First-principles data

* α-cristobalite SiO2(101) with 4.9 Q³ silanols/nm², O atom (in a molecule with no bond to the surface; bonded to C; accepting 2 H bonds from O) of intact adsorbed hexafluoroacetylacetone (enol), areal coverage of 0.61 per square nanometer: r²SCAN ΔSCF on r²SCAN+rVV10 geometries (remark: its lab check passed, but had no case like this) BE(O 1s) relative to E_vac of the surface prior to adsorption (single-line experimental calibration) 538.91 eV, O 1s binding energy shift relative to the substrate peak 0.94 eV, initial-state contribution to the O 1s core-level shift relative to the substrate peak 1.45 eV, core-hole screening contribution to the O 1s BE shift relative to the substrate signal -0.51 eV
* CrB-type strontium monosilicide, r2SCAN-relaxed structure, c < a < b: LAK + Boltzmann transport with a constant mean free path (remark: the same calculation in r2SCAN missed its lab check; the mean Hall coefficient's sign depends on the scattering that is assumed; so anisotropic that a polycrystal's value can lie far from the mean) ordinary Hall effect (OHE) coefficient in a weak a-axis magnetic field at 295 K (negative for electrons) -26.4 ×10⁻¹⁰ m³/C, ordinary low-field Hall coefficient RH for B ∥ b at 295 K (negative for electrons) 24.0 ×10⁻¹⁰ m³/C, low-field ordinary Hall coefficient RH at 295 K for B ∥ c -7.40 ×10⁻¹⁰ m³/C, directionally averaged low-field Hall coefficient R0 at T = 295 K -3.24 ×10⁻¹⁰ m³/C